formula, space group, case, theory, remark, result
hexagonal ordered In0.5Al0.5P, "P-6m2, #187", -, DFT (PBEsol), doubtful, average DOS within approximately ±0.2 eV of the Fermi level 0.263 states/eV per atom
orthorhombic ZnB4Ge, "Pmmm, #47", P = 6 GPa, DFT (PBE), -, average DOS within approximately ±0.2 eV of the Fermi level 0.191 states/eV per atom
γ-TiCu, -, -1.5% [110] uniaxial strain, WC, -, average DOS within approximately ±0.2 eV of the Fermi level 0.616 states/eV per atom; average Fermi velocity 3.882 10⁵ m/s
hexagonal Hf3Cu4Ge2, "P-62m, #189", "[11-20] axis strained by +3.6%, remaining dimensions unchanged", DFT-LDA, -, average DOS within approximately ±0.2 eV of the Fermi level 0.348 states/eV per atom; elastic strain energy 14.49 meV per atom; applied uniaxial stress (σ > 0 for tension) 8.347 GPa
trigonal LiAuSn2, "P-3m1, #164", -0.5% [0001] uniaxial strain, DFT (PBEsol), -, average DOS within approximately ±0.2 eV of the Fermi level 0.353 states/eV per atom; average Fermi velocity 9.865 10⁵ m/s; elastic strain energy 0.097 meV per atom; applied uniaxial stress (σ > 0 for tension) -0.295 GPa
orthorhombic CuSiO3, "Pmn2_1, #31", -, r2SCAN meta-GGA, doubtful: it relaxed to a cell whose proportions differ from the given one's by over 8%, average DOS within approximately ±0.2 eV of the Fermi level 0.295 states/eV per atom
trigonal CrSe2, "P-3m1, #164", "[11-20] axis strained by +3%, remaining dimensions unchanged", DFT-LDA, -, average DOS within approximately ±0.2 eV of the Fermi level 0.653 states/eV per atom; average Fermi velocity 3.441 10⁵ m/s; spin polarisation in the vicinity of the Fermi level 66.55 %; largest local spin magnetic moment μ_spin 2.725 Bohr magnetons
CoNi3Si4, Pm, -, r2SCAN+rVV10, -, average DOS within approximately ±0.2 eV of the Fermi level 0.272 states/eV per atom
tetragonal CuO, "P4_2/mmc, #131", -, r2SCAN meta-GGA, -, average DOS within approximately ±0.2 eV of the Fermi level 0.554 states/eV per atom; average Fermi velocity 2.953 10⁵ m/s
dyscrasite (Ag3Sb), "Pmm2, #25", -, r2SCAN meta-GGA, -, average DOS within approximately ±0.2 eV of the Fermi level 0.284 states/eV per atom; average Fermi velocity 8.805 10⁵ m/s
Fe2Co2Au3, I4mm, on the lattice of Fe2Co2Ni3, DFT (PBE), -, average DOS within approximately ±0.2 eV of the Fermi level 0.891 states/eV per atom; spin polarisation in the vicinity of the Fermi level -20.58 %; largest local spin magnetic moment μ_spin 2.259 Bohr magnetons
trigonal TaVN2, "P3m1, #156", -, DFT-LDA, -, average DOS within approximately ±0.2 eV of the Fermi level 0.457 states/eV per atom; average Fermi velocity 2.521 10⁵ m/s
cubic GeNiSi, "F-43m, #216", biaxially strained by +2% in the (001) plane, DFT (PBE), -, average DOS within approximately ±0.2 eV of the Fermi level 0.354 states/eV per atom; average Fermi velocity 7.414 10⁵ m/s; elastic strain energy 5.411 meV per atom; mean in-plane stress σ∥ (positive = tensile) 2.765 GPa
orthorhombic ordered Mn2Ga0.5Al0.5B2, "Cmmm, #65", "(010) in-plane biaxial strain of +2%, no out-of-plane cell relaxation", DFT (PBEsol), -, average DOS within approximately ±0.2 eV of the Fermi level 0.628 states/eV per atom; spin polarisation in the vicinity of the Fermi level 42.85 %; largest local spin magnetic moment μ_spin 0.450 Bohr magnetons; mean in-plane stress σ∥ (positive = tensile) 10.65 GPa
WNbS4, P-6m2, -, PBE+D3(BJ), -, average DOS within approximately ±0.2 eV of the Fermi level 0.422 states/eV per atom
hexagonal YFe5, "P6/mmm, #191", biaxially strained by -2% in the (0001) plane, DFT (PBE), -, average DOS within approximately ±0.2 eV of the Fermi level 0.800 states/eV per atom; spin polarisation in the vicinity of the Fermi level 14.28 %; largest local spin magnetic moment μ_spin 1.966 Bohr magnetons
ZrNbTa2Si2, Amm2, at 6 GPa, DFT-LDA, -, average DOS within approximately ±0.2 eV of the Fermi level 0.675 states/eV per atom
orthorhombic ordered W0.5Mo0.5N, "Pmm2, #25", +4.5% [001]/[100] shear strain, DFT-LDA, -, average DOS within approximately ±0.2 eV of the Fermi level 0.520 states/eV per atom
TiHfCN, P4/mmm, +2% biaxial strain in the (001) plane, DFT (PBEsol), -, average DOS within approximately ±0.2 eV of the Fermi level 0.290 states/eV per atom; average Fermi velocity 6.737 10⁵ m/s; elastic strain energy 17.34 meV per atom; mean in-plane stress σ∥ (positive = tensile) 12.36 GPa
trigonal EuZn2PAs, "P3m1, #156", -, DFT (PBEsol), -, average DOS within approximately ±0.2 eV of the Fermi level 0.685 states/eV per atom; spin polarisation in the vicinity of the Fermi level 94.13 %; largest local spin magnetic moment μ_spin 6.553 Bohr magnetons
TiSTe, -, "two-dimensional (2D) nanosheet, uniaxial strain of +3% parallel to the shortest primitive vector, no Poisson relaxation", r2SCAN+SOC, doubtful, average DOS within approximately ±0.2 eV of the Fermi level 0.226 states/eV per atom
tetragonal Mn5Cu3, "I4/mmm, #139", -, DFT (PBEsol), not the ground state; doubtful, average DOS within approximately ±0.2 eV of the Fermi level 1.082 states/eV per atom; spin polarisation in the vicinity of the Fermi level 14.00 %; largest local spin magnetic moment μ_spin 2.293 Bohr magnetons
monoclinic AlB4N4As, "Cm, #8", -, GFN1-xTB (tight binding), -, average DOS within approximately ±0.2 eV of the Fermi level 0.133 states/eV per atom; modulus of rigidity (Hill average) 29.48 GPa; E_VRH 71.98 GPa; νH 0.221; vL (polycrystal) 5.536 km/s; polycrystalline shear wave velocity 3.314 km/s
tetragonal ZrTaC2, "P4/mmm, #123", -, WC+SOC, -, average DOS within approximately ±0.2 eV of the Fermi level 0.289 states/eV per atom; average Fermi velocity 7.307 10⁵ m/s